| Crystal | Symmetry | Case | Functional | Result |
|---|---|---|---|---|
| Hf2B3Cl | P-3m1 | - | r2SCAN+rVV10, for the best-conducting or the mean polarisation | first plasmon energy Ep (best-conducting or mean polarisation) 22.87 eV |
| TaVO5 (tantalum vanadium oxide) | P21/c | spin-unpolarized | r2SCAN | E_f -2.81 eV per atom |
| K3NaO (potassium sodium oxide) | P63/mmc | - | r2SCAN+rVV10 | magnetic moment 0.00 μ_B/atom |
| NiGaGe (nickel gallium germanide) | F-43m | - | r2SCAN | density 7.51 g/cm3; energy above the lowest-energy combination of other phases 30 meV per atom; cohesive energy 4.06 eV per atom; N(EF) 0.33 per eV per atom |
| intermetallic CaIn6Sn | Fm-3m | - | r2SCAN | magnetic moment 0.00 μ_B/atom |
| TlInO2 (thallium indium oxide) | R-3m | - | r2SCAN, averaged at 300 K | average hole effective mass 0.69 m_e |
| HgCrO4 | Cmcm | - | r2SCAN | magnetic moment 0.00 μ_B/atom |
| Ra5Ba3Te8I8 | Cm | - | r2SCAN | E_f -1.73 eV per atom |
| Li2TiCl6 | C2/m | - | r2SCAN+rVV10 | εs 8.9 |
| ThOs3Al2 | P6/mmm | - | PBE | V/N 17.6 Å³ per atom |
| SnPd6Po2 | I4mm | - | r2SCAN | magnetic moment 0.00 μ_B/atom |
| Zr2CTe | P63/mmc | - | r2SCAN | E_f -1.05 eV per atom |